at 1550 nm, r²SCAN carried to HSE06's gap by Miller's rule run on Na2As2SeS3 [P1], wavelength: 1550 finished: maximum phase-matched effective nonlinear coefficient at 1550 nm = 7.29 pm/V, nonlinear optical figure of merit d²/n³ for phase matching at 1550 nm = 4.81 pm²/V², orientationally averaged second-order non-linear coefficient d for a 1550 nm pump = 25.24 pm/V, maximum SHG coefficient d for all-parallel polarizations at 1550 nm = 58.41 pm/V
at 1550 nm, r²SCAN carried to HSE06's gap by Miller's rule run on BaS3 [P-421m], wavelength: 1550 finished: maximum phase-matched effective nonlinear coefficient at 1550 nm = 1.87 pm/V, nonlinear optical figure of merit d²/n³ for phase matching at 1550 nm = 0.31 pm²/V², orientationally averaged second-order non-linear coefficient d for a 1550 nm pump = 1.71 pm/V, maximum SHG coefficient d for all-parallel polarizations at 1550 nm = 2.33 pm/V